Computed values

compound; space group; system; method; remark; atomic p spin population ρ_p (PAW sphere) [electrons]
B4 zinc oxide; -; Zn-site Pd, charge 0, spin 1, about Cs symmetry, nucleus: O with 3 Zn at 1.93 to 1.97 Å and 1 Pd at 2.13 Å, 2.13 Å from the atom with the most spin, mean of 2 alike; HSE06; -; 0.082
orthorhombic hafnium oxide; Pca21, #29; C–Ta complex (C_O–Ta_Hf), charge 0, spin 1/2, on the O site with 3 Hf at a mean 2.10 Å, about C1 symmetry, nucleus: O with 3 Hf at 2.04 to 2.14 Å, 2.73 Å from the atom with the most spin; HSE06; "this charge is never the stable one; the electron may be partly the host's own"; 0.028
ordered Hf0.5Zr0.5O2; Pc, #7; Al–Ta complex (Al_Zr–Ta_Hf), polar orthorhombic phase, Hf and Zr in alternate (001) planes, charge -1, spin 1/2, about C1 symmetry, nucleus: O with 2 Zr at 2.03 to 2.17 Å and 1 Hf at 2.11 Å, 3.58 Å from the atom with the most spin; HSE06; -; 0.004
monoclinic IGZO; P2/m, #10; vacancy–vacancy complex (Vac_O–Vac_O), Ga and Zn ordered in rows, charge +1, spin 1/2, on the O site with 3 In and 1 Zn at a mean 2.12 Å and the O site with 3 In and 1 Zn at a mean 2.12 Å, about C2h symmetry, nucleus: O with 1 Ga at 1.95 Å and 3 In at 2.18 to 2.26 Å, 2.18 Å from the atom with the most spin, mean of 4 alike; HSE06; this charge is never the stable one; 0.018
hafnon (hafnium silicate); -; F–Y complex (F_O–Y_Hf), charge +1, spin 1/2, about Cs symmetry, nucleus: O with 1 Si at 1.69 Å, 1 Hf at 2.27 Å and 1 Y at 2.45 Å, with the most spin; HSE06; -; 0.576
β-Ga2O3; C2/m; Pb on Ga's site, charge 0, spin 1/2, on the Ga site with 6 O at a mean 2.00 Å, about Cs symmetry, nucleus: O with 2 Ga at 1.81 Å and 1 Pb at 2.19 Å, 2.19 Å from the atom with the most spin; HSE06; this charge is never the stable one; 0.080
wurtzite GaN; P63mc; B on Ga's site next to Ca on Ga's site, charge 0, spin 1/2, about Cs symmetry, nucleus: N with 3 Ga at 1.96 Å, with the most spin; HSE06; -; 0.534
baddeleyite (zirconia); -; Nb–Sr complex (Nb_Zr–Sr_Zr), charge 0, spin 1/2, about C1 symmetry, nucleus: O with 1 O at 2.09 Å and 4 Zr at 2.21 to 2.48 Å, 2.09 Å from the atom with the most spin; HSE06; this charge is never the stable one; 0.374